formula & space group & case & functional & remark & result & experimental value \\
\hline
AlAs$_{2}$B$_{3}$P$_{2}$ & #35 & - & HSE06 & - & calculated band gap 1.2 eV & - \\
Ge$_{3}$Si$_{2}$Sn & #156 & (0001) biaxial strain, ε = -1% & AM05 & - & cell volume per atom 24 Å³/atom & - \\
ordered Sn$_{0.2}$Si$_{0.8}$C & #160 & - & r2SCAN & - & hole effective mass (harmonic mean over directions) 0.582 m0 & - \\
AsBa$_{2}$In$_{2}$P$_{3}$Sr & #8 & - & SOGGA & - & cell volume per atom 27 Å³/atom & - \\
ordered In$_{0.5}$Al$_{0.5}$N & #166 & at a pressure of 5 GPa & BLYP+D3(BJ) & - & calculated band gap 2.0 eV & In0.5Al0.5N (alloy, wurtzite, P63mc): optical gap 2.56 eV (film, sputtered on sapphire, degenerate n-type 10^20-10^21 cm-3, Burstein-Moss shifted) \\
NbRu$_{3}$Si$_{4}$ & #146 & - & SevenNet-l3i5 (machine-learned potential) & - & C$_{44}$ 51.16 GPa; Poisson's ratio (Voigt–Reuss–Hill average) 0.331; longitudinal sound velocity v$_{l}$ (polycrystalline) 5.591 km s⁻¹; transverse elastic wave velocity in the polycrystal 2.810 km s⁻¹; Debye temperature from elastic constants 388.1 K & - \\
Cu$_{3}$K$_{3}$Sb$_{2}$ & #166 & - & PBEsol & - & lowest zone-center optical phonon frequency (negative if imaginary) -26.52 cm-1 & - \\
RhWZr$_{2}$ & #123 & - & HSE06 & - & cell volume per atom 18 Å³/atom & - \\
BeSeTeZn & #25 & ε = +1.5% along [001], all other strain components zero & DD-r2SCANH & - & calculated band gap 2.6 eV & - \\
CaHf$_{2}$O$_{7}$Zr & #5 & - & HSE06 & - & calculated band gap 6.2 eV & - \\
NiRh$_{4}$ & #87 & - & PBEsol & - & DOS near E$_{F}$ (about ±0.2 eV) 1.494 states/eV per atom; modulus of rigidity (Hill average) 148.3 GPa; Hill-averaged Young's modulus 378.6 GPa; C$_{11}$ 449.1 GPa; C$_{12}$ 185.5 GPa; C$_{13}$ 214.0 GPa & - \\
Y2CuZnBi2O2 & P-4m2 & - & PBEsol & - & enthalpy of formation -1.6 eV/atom & - \\
H$_{6}$NaOsY & #216 & at a pressure of 8 GPa & r2SCAN & - & static dielectric constant ε$_{0}$ 10 & - \\
Ga$_{2}$PtRh$_{3}$ & #10 & (001) biaxial strain, ε = +1% & r2SCAN & - & DOS near E$_{F}$ (about ±0.2 eV) 0.676 states/eV per atom; strain energy per atom 3.133 meV atom⁻¹; average in-plane stress (tensile positive) 3.457 GPa & - \\
CrCu$_{5}$ & #65 & - & PBEsol & not the ground state & DOS near E$_{F}$ (about ±0.2 eV) 0.501 states/eV per atom; spin polarization ratio near the Fermi energy 5.59 %; highest spin magnetic moment among all atomic sites 3.093 μ_B & - \\
ZrN (zirconium(III) nitride) & #160 & - & r2SCAN & - & crystal density 7.112 g/cm3; average nearest-neighbor distance 2.268 Å; cell parameter a 3.199 Å; c-axis length 16.64 Å; Zr-site bond length averaged over the 6 nearest neighbours 2.311 Å & ZrN (cubic, Fm-3m): density 7.32 g/cm³ (293 K) \\
As$_{2}$BGa & #115 & at a pressure of 3 GPa & AM05 & - & calculated band gap 0.3 eV & - \\
BeSnPAs & I212121 & - & optPBE-vdW & - & electron effective mass 0.32 m0 & - \\
beta-cobalt(II) pyroarsenate & - & - & PBEsol & doubtful: it relaxed to a cell whose proportions differ from the given one's by over 8% & net spin moment 0.5 Bohr magnetons per atom & - \\
ordered Si$_{0.5}$Ge$_{0.375}$Sn$_{0.125}$ & #8 & (001) biaxial strain, ε = -1% & HSE06 & - & cell volume per atom 23 Å³/atom & - \\
Y2SiSe & I41/amd & - & MACE-MPA-0 (machine-learned potential) & - & lowest zone-center optical phonon frequency (negative if imaginary) 83.03 cm-1 & - \\
Al$_{2}$GaIn$_{3}$Sb$_{6}$ & #25 & - & r2SCAN & - & hole effective mass (harmonic mean over directions) 0.092 m0; modulus of rigidity (Hill average) 27.23 GPa; Hill-averaged Young's modulus 68.88 GPa; Poisson's ratio (Voigt–Reuss–Hill average) 0.265; empirical Vickers hardness estimate 4.111 GPa & - \\
I$_{4}$MgV & #166 & - & rVV10 & - & highest spin magnetic moment among all atomic sites 2.782 μ_B & - \\
CdGeNa$_{2}$S$_{4}$ & #121 & - & LDA & - & electron effective mass 0.48 m0 & - \\